compound; space group; theory; result
CoSb2O6; P-31m; r2SCAN+U; "mean free path at which the normalized cumulative κ_ph reaches 0.5 at room temperature in r²SCAN+U BTE calculations 47.3 nm; four-phonon contribution to the total scattering rate of heat-carrying phonons at room temperature (BTE, r2SCAN+U) 5.3 %"
trigonal HfLiSe₂; P3̄m1; r2SCAN+rVV10; "plasma frequency ω_p along a 5.12 eV; plasma frequency for light polarized along b 5.12 eV; ω_p,c 1.86 eV; maximum directional plasma frequency ω_p,max 5.12 eV"
trigonal barium tetragermanate (BaGe₄O₉); P321; a photodiode's simulation (drift-diffusion, with HSE06's gap and AMSET on r2SCAN's bands); "photodiode f_3dB 2.60 GHz; product of 3 dB bandwidth and QE 2.60 GHz; photocurrent density at saturation 219.1 A/cm²; quantum efficiency at a wavelength of 193 nm 100 %"
Tb6In2C; Fm-3m; anisotropic Eliashberg theory in r2SCAN; superconducting transition temperature from anisotropic Eliashberg theory with the r2SCAN functional 2.1 K